Co-Pt-Al compound CoPt3Al12 [P4/mmm], -2.25% (001) biaxial strain by r2SCAN (remark: doubtful) -> energy relative to the unstrained structure 13.92 meV atom⁻¹
Nb-Al-W compound Nb2AlW12 [I4/m], +4.5% shear deformation between [110] and [001] by PET-MAD-S 1.6 (machine-learned potential) -> energy relative to the unstrained structure 11.52 meV atom⁻¹, shear stress 5.157 GPa
Al4N2AsSb [Pmm2], -1% biaxial strain in the (100) plane by PBEsol (remark: doubtful: the k-mesh, or the interpolation on it, may be too coarse) -> energy relative to the unstrained structure 2.141 meV atom⁻¹, average in-plane normal stress (+ tensile, − compressive) -2.161 GPa
titanium chromium nitride Ti2Cr2N3 [I4/mmm], +4.5% shear deformation between [110] and [001] by MACE-MPA-0 (machine-learned potential) -> energy relative to the unstrained structure 5.289 meV atom⁻¹, shear stress 3.871 GPa